Calculated properties

We ran transition-state theory on HSE06-D3(BJ)//r²SCAN+rVV10 on bis(ethylcyclopentadienyl)ruthenium adsorbed on a full inhibitor layer of trimethoxy(propyl)silane (bound by Si(nPr)(OMe)3 + H* → SiC5H13O2* + CH4O; 2.8 per nm²), less one molecule per cell, on amorphous SiO2 with 4.1 OH per nm² (1.45 nm² cell, gas at 10 Pa) (remark: not checked against measurements; one patch of a glass that a learned potential made; the slab has a lower form; with estimated vibrations) and found that its log10 of the equilibrium fractional coverage by the intact molecule, ignoring reactions (250 °C) is -7.1.